First-principles data

With ωB97M-V/SMD//B3LYP-D4, we obtain for the aqueous oxidation of the Si-Si bond of Si(OH)-Si at a corner of a ten-atom cage cut from silicon and capped with H, as on a (111) face (a cluster model of silicon) by H2O2 with F⁻ (3 further explicit waters, etchant at 1 mol/L, its parts already together, multistep oxidation) (remark: this method missed its lab check) a Δ‡G at 25 °C (greatest increase from the reactants or any preceding local minimum) of 74.3 kJ mol⁻¹ and a log₁₀(k_TST/s⁻¹) per bond (25 °C, [preassociated etchant] = 1 M) of -0.2.
Calculations on the aqueous cleavage of the Zr-O bond of Zr(OH)F2-OZr(OH)3 (a cluster model of ZrO2) by HF (3 further explicit waters, etchant at 1 mol/L, a path on which the metal first binds the new group) with PBE0-D3(BJ)/SMD//B3LYP-D4 (remark: this method missed its lab check; the metal has fewer neighbors than in many solids, so may react far more easily than its film; the metal may hold too few waters; ωB97M-V's barriers on metals are below measured ones; forms with a further bridge, which can be much lower, were left out) yield a Δ‡G at 25 °C (greatest increase from the reactants or any preceding local minimum) of 47.9 kJ mol⁻¹ and a log10 k (Eyring, per bond, k in s⁻¹, 25 °C, 1 M etchant) of 4.4.
With LC-ωPBE-D3(BJ)/SMD//B3LYP-D4, we obtain for the aqueous-phase reaction of HF2⁻ with Si(OH)3-SiH(SiH3)2 (Si cluster model) that breaks the Si-Si bond (associative pathway, 3 additional explicit waters, etchant concentration 1 mol/L) (remark: this method missed its lab check) a Δ‡G at 25 °C (greatest increase from the reactants or any preceding local minimum) of 68.1 kJ mol⁻¹ and a log10 k (Eyring, per bond, k in s⁻¹, 25 °C, 1 M etchant) of 0.9.
With ωB97M-V/SMD//B3LYP-D4, we obtain for the splitting of the silicon–hydrogen bond of SiH(SiH3)2–H (a cluster mimicking silicon) by the F⁻ anion in water (associative pathway, 6 additional explicit waters, etchant concentration 1 mol/L) (remark: this method missed its lab check) a Δ‡G at 25 °C (greatest increase from the reactants or any preceding local minimum) of 107.2 kJ mol⁻¹, a log10 k (Eyring, per bond, k in s⁻¹, 25 °C, 1 M etchant) of -6.0 and a log10 k_Eyring (second order, per bond, k in L mol⁻¹ s⁻¹, dilute limit, 25 °C) of -6.0.
With LC-ωPBE-D3(BJ)/SMD//B3LYP-D4, we obtain for the aqueous reaction of H2SO5 with Ge(GeH3)(OH)2-GeH3 (a model cluster for germanium) that oxidizes the Ge–Ge bond (multi-step oxidation pathway, 3 extra explicit waters, 1 mol L⁻¹ pre-associated etchant) (remark: this method missed its lab check; ωB97M-V's barriers for Ge and SiGe are far above those from measured etch rates) a Δ‡G at 25 °C (greatest increase from the reactants or any preceding local minimum) of 125.5 kJ mol⁻¹ and a log₁₀(k_TST/s⁻¹) per bond (25 °C, [preassociated etchant] = 1 M) of -9.2.
With r²SCAN-D4/SMD//B3LYP-D4, we obtain for the combined attack of HF(aq) and H3O⁺(aq) that cleaves the Si–N bond in silicon nitride modeled as the cluster Si(OH)3-NHSi(NH2)3 (reactants plus 3 explicit H2O, preformed etchant complex conc. 1 M, associative mechanism, alt. to lowest path found) (remark: this method missed its lab check; ωB97M-V's Si-N barriers are far below those from measured etch rates) a Δ‡G at 25 °C (greatest increase from the reactants or any preceding local minimum) of 52.8 kJ mol⁻¹.
Calculations on Si-O bond breaking by H2PO4⁻ in the water-solvated Si(CH3)2(OH)-OSi(OH)3 cluster model of a low-permittivity organosilicate (associative pathway, 3 additional explicit waters, etchant concentration 1 mol/L) with PBE0-D3(BJ)/SMD//B3LYP-D4 (remark: this method missed its lab check; a lower path may exist) yield a Δ‡G at 25 °C (greatest increase from the reactants or any preceding local minimum) of 106.3 kJ mol⁻¹ and a log10 k (Eyring, per bond, k in s⁻¹, 25 °C, 1 M etchant) of -5.8.
With ωB97M-V/C-PCM//B3LYP-D4, we obtain for the aqueous cleavage of the Si-N bond of Si(NHSiH3)3-NH2 (a cluster model of silicon nitride) by water (helped by HF) (3 further explicit waters, etchant at 1 mol/L, an alternative to the lowest path found, associative path) (remark: this method missed its lab check; ωB97M-V's Si-N barriers are far below those from measured etch rates) a Δ‡G at 25 °C (greatest increase from the reactants or any preceding local minimum) of 52.2 kJ mol⁻¹.
With PBE0-D3(BJ)/SMD//B3LYP-D4, we obtain for silicon–carbon bond cleavage by the F⁻ ion in water for SiC or SiCO modeled as the cluster Si(OH)3-CH2Si(OH)3 (associative pathway, 3 additional explicit waters, etchant concentration 1 mol/L) (remark: this method missed its lab check) a Δ‡G at 25 °C (greatest increase from the reactants or any preceding local minimum) of 123.7 kJ mol⁻¹ and a log10 k (Eyring, per bond, k in s⁻¹, 25 °C, 1 M etchant) of -8.9.
With LC-ωPBE-D3(BJ)/SMD//B3LYP-D4, we obtain for the aqueous Si(GeH3)(SiH3)(OH)-GeH3 + OH⁻ reaction (Si–Ge cleavage, SiGe cluster model) (3 added explicit waters, c(etchant) = 1 mol/L, direct no-adduct path instead of the lowest path located) (remark: this method missed its lab check; ωB97M-V's barriers for Ge and SiGe are far above those from measured etch rates) a Δ‡G at 25 °C (greatest increase from the reactants or any preceding local minimum) of 62.7 kJ mol⁻¹.
With LC-ωPBE-D3(BJ)/SMD//B3LYP-D4, we obtain for the aqueous cleavage of the Si-O bond of Si(OH)2-O in the ring Si(OH)2O(SiH2O)4 (a cluster model of SiO2) by HO2⁻ (keeping its O-O bond) (associative pathway, 3 additional explicit waters, etchant concentration 1 mol/L) (remark: this method missed its lab check) a Δ‡G at 25 °C (greatest increase from the reactants or any preceding local minimum) of 59.1 kJ mol⁻¹ and a log10 k (Eyring, per bond, k in s⁻¹, 25 °C, 1 M etchant) of 2.4.
With LC-ωPBE-D3(BJ)/SMD//B3LYP-D4, we obtain for the aqueous cleavage of the Si-Si bond of Si(SiH3)3-SiH3 (a cluster model of silicon) by HF with H3O⁺ (3 further explicit waters, etchant at 1 mol/L, its parts already together, direct path with no adduct) (remark: this method missed its lab check) a Δ‡G at 25 °C (greatest increase from the reactants or any preceding local minimum) of 186.5 kJ mol⁻¹ and a log₁₀(k_TST/s⁻¹) per bond (25 °C, [preassociated etchant] = 1 M) of -19.9.
With PBE0-D3(BJ)/SMD//B3LYP-D4, we obtain for breaking of the silicon-oxygen (Si-O) bond of Si(CH2CH2CF3)(OH)2-OSiH3, a cluster model of a low-k film or a silane monolayer, by HF plus H3O⁺ in water (reactants plus 3 explicit H2O, preformed etchant complex conc. 1 M, associative mechanism, alt. to lowest path found) (remark: this method missed its lab check) a Δ‡G at 25 °C (greatest increase from the reactants or any preceding local minimum) of 75.1 kJ mol⁻¹.
Calculations on the aqueous cleavage of the Si-O bond of Si(OH)F2-OSiH3 (a cluster model of SiO2) by H3PO4 (2 further explicit waters, etchant at 1 mol/L, associative path) with LC-ωPBE-D3(BJ)/SMD//B3LYP-D4 (remark: this method missed its lab check) yield a Δ‡G at 25 °C (greatest increase from the reactants or any preceding local minimum) of 44.2 kJ mol⁻¹ and a log10 k (Eyring, per bond, k in s⁻¹, 25 °C, 1 M etchant) of 5.0.
Calculations on Si-O scission by HF(aq) in SiF3-OZr(OH)3 (Zr silicate cluster) (associative pathway, 3 additional explicit waters, etchant concentration 1 mol/L) with r²SCAN-D4/SMD//B3LYP-D4 (remark: this method missed its lab check; the metal has fewer neighbors than in many solids, so may react far more easily than its film; the metal may hold too few waters; forms with a further bridge, which can be much lower, were left out) yield a Δ‡G at 25 °C (greatest increase from the reactants or any preceding local minimum) of 33.1 kJ mol⁻¹ and a log10 k (Eyring, per bond, k in s⁻¹, 25 °C, 1 M etchant) of 7.0.
With ωB97M-V/C-PCM//B3LYP-D4, we obtain for the aqueous cleavage of the Ge-Si bond of Ge(OH)-Si at a corner of a ten-atom cage cut from silicon and capped with H, as on a (111) face, with Si elsewhere (a cluster model of SiGe) by F⁻ (3 additional explicit H₂O, etchant at 1 mol L⁻¹, alternative pathway (associative) rather than the lowest found) (remark: this method missed its lab check; ωB97M-V's barriers for Ge and SiGe are far above those from measured etch rates) a Δ‡G at 25 °C (greatest increase from the reactants or any preceding local minimum) of 142.9 kJ mol⁻¹.
Calculations on the Si-O bond cleavage of cluster Si(CH2NH2)(OH)2-OSiH3 (modelling a low-k film or a silane monolayer) by aqueous H3PO4 (associative pathway, 3 additional explicit waters, etchant concentration 1 mol/L) with PBE0-D3(BJ)/SMD//B3LYP-D4 (remark: this method missed its lab check) yield a Δ‡G at 25 °C (greatest increase from the reactants or any preceding local minimum) of 53.0 kJ mol⁻¹ and a log10 k (Eyring, per bond, k in s⁻¹, 25 °C, 1 M etchant) of 3.5.
Calculations on the Si–Br bond-breaking reaction of Si(SiH3)3–Br, a cluster model for Si following halogen-based etching, with OH⁻(aq) (4 additional explicit H₂O, etchant at 1 mol L⁻¹, alternative pathway (associative) rather than the lowest found) with PBE0-D3(BJ)/SMD//B3LYP-D4 (remark: this method missed its lab check; rough, as a constrained structure stands in for a saddle) yield a Δ‡G at 25 °C (greatest increase from the reactants or any preceding local minimum) of 35.3 kJ mol⁻¹.
With ωB97M-V/C-PCM//B3LYP-D4, we obtain for the aqueous Sn(OH)3-OSn(OH)3 + HF2⁻ reaction (Sn–O cleavage, SnO2 cluster model) (1 M etchant, 6 extra explicit solvent waters, competing path to the lowest found, bond from metal to incoming group forms first) (remark: this method missed its lab check; the metal has fewer neighbors than in many solids, so may react far more easily than its film; the metal may hold too few waters; ωB97M-V's barriers on metals are below measured ones; forms with a further bridge, which can be much lower, were left out) a Δ‡G at 25 °C (greatest increase from the reactants or any preceding local minimum) of 64.6 kJ mol⁻¹.
Calculations on the aqueous InCl2(H2O)-OIn(OH)2(H2O) + HF2⁻ reaction (In–O cleavage, In2O3 cluster model) (pathway with the entering group first bound to the metal, at 1 M etchant with 3 more explicit waters) with ωB97M-V/C-PCM//B3LYP-D4 (remark: this method missed its lab check; the metal has fewer neighbors than in many solids, so may react far more easily than its film; the metal may hold too few waters; ωB97M-V's barriers on metals are below measured ones; forms with a further bridge, which can be much lower, were left out) yield a Δ‡G at 25 °C (greatest increase from the reactants or any preceding local minimum) of 47.6 kJ mol⁻¹ and a log10 k (Eyring, per bond, k in s⁻¹, 25 °C, 1 M etchant) of 4.5.
With LC-ωPBE-D3(BJ)/SMD//B3LYP-D4, we obtain for Si-O bond cleavage in Si(OH)F2-OH by H2F3⁻ in aqueous solution (3 additional explicit H₂O, etchant at 1 mol L⁻¹, alternative pathway (associative) rather than the lowest found) (remark: this method missed its lab check) a Δ‡G at 25 °C (greatest increase from the reactants or any preceding local minimum) of 34.8 kJ mol⁻¹.
With PBE0-D3(BJ)/SMD//B3LYP-D4, we obtain for the aqueous cleavage of the Sn-O bond of Sn(CH3)2(OH)-OSn(OH)2CH3 (a cluster model of a tin-oxo resist) by acid hydrolysis with H3O⁺ (3 further explicit waters, etchant at 1 mol/L, hydrolysis) (remark: this method missed its lab check; rough, as its top isn't a saddle; the metal has fewer neighbors than in many solids, so may react far more easily than its film; the metal may hold too few waters; ωB97M-V's barriers on metals are below measured ones; forms with a further bridge, which can be much lower, were left out) a Δ‡G at 25 °C (greatest increase from the reactants or any preceding local minimum) of 35.1 kJ mol⁻¹ and a log10 k (Eyring, per bond, k in s⁻¹, 25 °C, 1 M etchant) of 6.6.
Calculations on low-k OSG hydrolysis in water with NH3 assisting (cluster Si(CH3)2(OH)-OSi(OH)3, Si-O bond broken) (associative pathway, 3 additional explicit waters, etchant concentration 1 mol/L) with ωB97M-V/SMD//B3LYP-D4 (remark: this method missed its lab check) yield a Δ‡G at 25 °C (greatest increase from the reactants or any preceding local minimum) of 87.6 kJ mol⁻¹, a log10 k (Eyring, per bond, k in s⁻¹, 25 °C, 1 M etchant) of -2.5 and a log10 k_Eyring (second order, per bond, k in L mol⁻¹ s⁻¹, dilute limit, 25 °C) of -2.5.
Calculations on the aqueous reaction of HF2⁻ and NH4⁺ with Si(NHSiH3)(OH)2-NHSiH3 (a model cluster for Si3N4) that breaks the Si–N bond (reactants plus 3 explicit H2O, preformed etchant complex conc. 1 M, associative mechanism) with PBE0-D3(BJ)/SMD//B3LYP-D4 (remark: this method missed its lab check; ωB97M-V's Si-N barriers are far below those from measured etch rates) yield a Δ‡G at 25 °C (greatest increase from the reactants or any preceding local minimum) of 50.9 kJ mol⁻¹ and a log₁₀(k_TST/s⁻¹) per bond (25 °C, [preassociated etchant] = 1 M) of 3.9.
With PBE0-D3(BJ)/SMD//B3LYP-D4, we obtain for the aqueous cleavage of the Si-Si bond of SiF3-SiH2F (a cluster model of silicon) by OH⁻ (3 further explicit waters, etchant at 1 mol/L, an alternative to the lowest path found, associative path) (remark: this method missed its lab check; rough, as a constrained structure stands in for a saddle) a Δ‡G at 25 °C (greatest increase from the reactants or any preceding local minimum) of 83.0 kJ mol⁻¹.
Calculations on HF-mediated Ge–Si bond scission in the SiGe model cluster GeH2(SiH3)-SiH3 in water (direct mechanism with no adduct intermediate, 6 additional explicit waters, etchant concentration 1 mol/L) with LC-ωPBE-D3(BJ)/SMD//B3LYP-D4 (remark: this method missed its lab check; ωB97M-V's barriers for Ge and SiGe are far above those from measured etch rates) yield a Δ‡G at 25 °C (greatest increase from the reactants or any preceding local minimum) of 179.2 kJ mol⁻¹ and a log10 k (Eyring, per bond, k in s⁻¹, 25 °C, 1 M etchant) of -18.6.
With LC-ωPBE-D3(BJ)/SMD//B3LYP-D4, we obtain for oxidation of the Si-Si bond of SiH2(SiH3)-SiH3 (Si cluster model) by H2O2(aq) with H3O⁺(aq) (+3 explicit H2O, [preassociated etchant] = 1 M, one-step oxidation) (remark: this method missed its lab check) a Δ‡G at 25 °C (greatest increase from the reactants or any preceding local minimum) of 145.0 kJ mol⁻¹ and a log₁₀(k_TST/s⁻¹) per bond (25 °C, [preassociated etchant] = 1 M) of -12.6.
With r²SCAN-D4/SMD//B3LYP-D4, we obtain for the aqueous cleavage of the Hf-O bond of HfF3-OHf(OH)3 (a cluster model of HfO2) by H2O2 (keeping its O-O bond) (3 further explicit waters, etchant at 1 mol/L, a path on which the metal first binds the new group) (remark: this method missed its lab check; the metal has fewer neighbors than in many solids, so may react far more easily than its film; the metal may hold too few waters; ωB97M-V's barriers on metals are below measured ones; forms with a further bridge, which can be much lower, were left out) a Δ‡G at 25 °C (greatest increase from the reactants or any preceding local minimum) of 56.0 kJ mol⁻¹ and a log10 k (Eyring, per bond, k in s⁻¹, 25 °C, 1 M etchant) of 3.0.
Calculations on the Si-O bond-breaking step in wet etching of low-k SiCOH (modeled by the Si(CH3)F2-OSiH3 cluster) by H3PO4 in water (3 additional explicit H₂O, etchant at 1 mol L⁻¹, alternative pathway (associative) rather than the lowest found) with PBE0-D3(BJ)/SMD//B3LYP-D4 (remark: this method missed its lab check) yield a Δ‡G at 25 °C (greatest increase from the reactants or any preceding local minimum) of 64.9 kJ mol⁻¹.
With DLPNO-CCSD(T)/CBS//B3LYP-D4 plus ωB97M-V/SMD solvation, we obtain for the aqueous cleavage of the Si-C bond of Si(OH)2-CH2 in the ring Si(OH)2CH2(SiH2CH2) (a cluster model of SiC or SiCO) by F⁻ (associative pathway, 3 additional explicit waters, etchant concentration 1 mol/L) (remark: this method missed its lab check) a Δ‡G at 25 °C (greatest increase from the reactants or any preceding local minimum) of 68.8 kJ mol⁻¹ and a log10 k (Eyring, per bond, k in s⁻¹, 25 °C, 1 M etchant) of 0.7.
With ωB97M-V/C-PCM//B3LYP-D4, we obtain for the aqueous SiF3-Ge(SiH3)3 + HF2⁻ reaction (Si–Ge cleavage, SiGe cluster model) (associative pathway, 3 additional explicit waters, etchant concentration 1 mol/L) (remark: this method missed its lab check; the vibrations don't confirm a saddle; ωB97M-V's barriers for Ge and SiGe are far above those from measured etch rates) a Δ‡G at 25 °C (greatest increase from the reactants or any preceding local minimum) of 27.6 kJ mol⁻¹ and a log10 k (Eyring, per bond, k in s⁻¹, 25 °C, 1 M etchant) of 8.0.
With PBE0-D3(BJ)/SMD//B3LYP-D4, we obtain for the breaking of the Ge-O bond in a cluster model of GeO2, Ge(OGeH3)(OH)2-OGeH3, by aqueous H2O2 along a pathway that preserves the latter's O-O bond (associative pathway, 3 additional explicit waters, etchant concentration 1 mol/L) (remark: this method missed its lab check) a Δ‡G at 25 °C (greatest increase from the reactants or any preceding local minimum) of 55.1 kJ mol⁻¹ and a log10 k (Eyring, per bond, k in s⁻¹, 25 °C, 1 M etchant) of 3.1.